DFT results

r2SCAN meta-GGA gives the TaW (102) surface (P4/nmm) an electron work function of 4.8 eV.
r2SCAN meta-GGA gives the ThMg2Bi2 (01-12) surface (P-3m1) an electron work function of 3.6 eV.
r2SCAN meta-GGA predicts that the (102) surface of WTc3 (P42/mmc) has an electron work function of 4.5 eV.
r2SCAN meta-GGA predicts that the TaW2Si5 (001) surface (P4/mmm) has an electron work function of 4.8 eV.
DFT (PBEsol) gives the Ho4Sb3 (112) surface (I4/mmm) an electron work function of 3.7 eV.
r²SCAN+rVV10 gives the Ta5SiSb2 (110) surface (I4/mcm) an electron work function of 4.3 eV.
r2SCAN meta-GGA predicts that the Pt2AlO2 (01-11) surface (P-3m1) has an electron work function of 5.1 eV.
r2SCAN meta-GGA predicts that the Ca2TlIn (110) surface (Fm-3m) has an electron work function of 3.2 eV.